DFT results

FeB-type TiSi [Pnma] | rev-vdW-DF2 (remark: doubtful: it includes the strain energy of another functional's geometry) | formation energy: -0.74 eV/atom; vs experiment: formation enthalpy = -164.6 kJ/mol (298 K)
ordered Mg0.25Hg0.75Te [P-43m] | DFT-PBEsol | formation energy: -0.30 eV/atom
Pd2Ni2GeSi [P4mm] | MACE-MPA-0 (machine-learned potential) | formation energy: -0.54 eV/atom
Mg2ZnCdTi2O8 [Imm2] | SevenNet-l3i5 (machine-learned potential) | formation energy: -2.44 eV/atom
ScTa2Ru3 [P4/mmm] | DFT-PBEsol | formation energy: -0.49 eV/atom
Li2Pd3Zn [P4/mmm] | AM05 | formation energy: -0.44 eV/atom
Rb2CsTeH [P4/mmm] | PET-OMat-S (machine-learned potential) | formation energy: -0.66 eV/atom
V2MoZn [P4/nmm] | DFT-PBEsol | formation energy: -0.01 eV/atom
AlBrI2 [P-1] | r2SCAN+D3(BJ)+SOC | formation energy: -1.14 eV/atom
Ag2SrI4 [C2/m] | SCAN (remark: doubtful: it includes the strain energy of another functional's geometry) | formation energy: -1.08 eV/atom
ordered Mg0.25Hg0.75S0.5Se0.5 [R3m] | WC | formation energy: -0.54 eV/atom
BaIrGa2 [R-3m] | PET-OMat-S (machine-learned potential) | formation energy: -0.48 eV/atom